## baddeleyite-type hafnium oxide, V(O)-W(Hf) complex, charge -1, spin 3/2, on the O site with 3 Hf at a mean 2.08 Å, about C1 symmetry, nucleus: O with 1 W at 2.13 Å and 3 Hf at 2.13 to 2.21 Å, 2.13 Å from the atom with the most spin
hybrid DFT (HSE06) results
PAW-sphere p spin population of the atom: 0.042 electrons